DFT results

bare (100) surface of ZrN, ordered monolayer of the amine C12H27N (R-NH2 → RNH2*, R = dodecyl); BEEF-vdW on rev-vdW-DF2 geometries (remark: this kind of calculation missed its lab check); surface coverage that minimizes the energy per molecule (out of 3.18, 3.82 and 4.77): 4.77 molecules/nm²
pristine Cu(100), ordered monolayer of C6H6O (R-OH → RO* + ½ H2, R = phenyl); BEEF-vdW on rev-vdW-DF2 geometries (remark: this kind of calculation missed its lab check); surface coverage that minimizes the energy per molecule (out of 3.94, 4.51 and 5.26): 4.51 molecules/nm²
bare (110) surface of RuO2, ordered monolayer of the alcohol C4H10O (R-OH → RO* + H*, R = butyl, H* on a surface anion); rev-vdW-DF2 (remark: this kind of calculation missed its lab check; r2SCAN+rVV10's magnetism here may be an artefact; at one density or more, protons moved, so the layer isn't quite the equation's product; at one density or more, without spin, though the layer may be magnetic); surface coverage that minimizes the energy per molecule (out of 2.55, 3.4 and 5.1): 2.55 molecules/nm²
bare monoclinic HfO2(001), ordered monolayer of the thiol C6H5F9S (R-SH → RS* + H*, R = 1H,1H,2H,2H-perfluorohexyl, H* on a surface anion); BEEF-vdW on rev-vdW-DF2 geometries (remark: this kind of calculation missed its lab check; at one density or more, includes a rearrangement of the surface); surface coverage that minimizes the energy per molecule (out of 1.9, 2.53 and 3.79): 1.90 molecules/nm²
pristine Co(0001), ordered monolayer of the thiol C12H10S (R-SH → RS* + ½ H2, R = biphenyl-4-yl); r2SCAN+rVV10 on rev-vdW-DF2 geometries (remark: this kind of calculation missed its lab check); surface coverage that minimizes the energy per molecule (out of 3.17, 3.81 and 4.76): 3.17 molecules/nm²
4H-SiC(0001), with one OH on each top Si atom, ordered monolayer of the aminosilane C12H29NSi (O-H* + R-SiMe2(NMe2) → O-SiMe2R* + HNMe2, R = octyl); optB88-vdW on rev-vdW-DF2 geometries (remark: this kind of calculation missed its lab check; on the hexagonally stacked one of this polytype's two terraces); surface coverage that minimizes the energy per molecule (out of 2.04, 2.44 and 3.05): 2.04 molecules/nm²
unmodified ZrO2(-111) in the monoclinic phase, ordered monolayer of the carboxylic acid C13H23F3O2 (R-COOH → RCOO* + H*, R = 12,12,12-trifluorododecyl, H* on a surface anion); optB88-vdW on rev-vdW-DF2 geometries (remark: this kind of calculation missed its lab check); surface coverage giving the lowest energy per molecule, out of 2.25 and 4.51: 2.25 molecules/nm²
pristine Ni(111), ordered monolayer of the amine C12H27N (R-NH2 → RNH2*, R = dodecyl); optB88-vdW on rev-vdW-DF2 geometries (remark: this kind of calculation missed its lab check); surface coverage that minimizes the energy per molecule (out of 3.85, 4.81 and 5.5): 3.85 molecules/nm²
pristine Ir(111), ordered monolayer of the thiol C12H10S (R-SH → RS* + ½ H2, R = biphenyl-4-yl); r2SCAN+rVV10 on rev-vdW-DF2 geometries (remark: this kind of calculation missed its lab check); surface coverage that minimizes the energy per molecule (out of 3.93, 4.49 and 5.24): 3.93 molecules/nm²
bare β-Ga2O3(010), ordered monolayer of the carboxylic acid C19H38O2 (R-COOH → RCOO* + H*, R = octadecyl, H* on a surface anion); optB88-vdW on rev-vdW-DF2 geometries (remark: this kind of calculation missed its lab check); surface coverage that minimizes the energy per molecule (out of 1.46, 2.91 and 4.37): 1.46 molecules/nm²
uncoated rutile-phase TiO2(110), ordered monolayer of the carboxylic acid C13H23F3O2 (R-COOH → RCOO* + H*, R = 12,12,12-trifluorododecyl, H* on a surface anion); r2SCAN+rVV10 on rev-vdW-DF2 geometries (remark: this kind of calculation missed its lab check; sensitive to the slab's thickness; at one density or more, not every molecule is bonded to the surface; at one density or more, protons moved, so the layer isn't quite the equation's product); surface coverage that minimizes the energy per molecule (out of 2.61, 3.49 and 3.92): 2.61 molecules/nm²
clean α-Al2O3(1-102) surface, ordered monolayer of the thiol C8H18S (R-SH → RS* + H*, R = octyl, H* on a surface anion); rev-vdW-DF2 (remark: this kind of calculation missed its lab check); surface coverage giving the lowest energy per molecule, out of 2.74 and 4.11: 4.11 molecules/nm²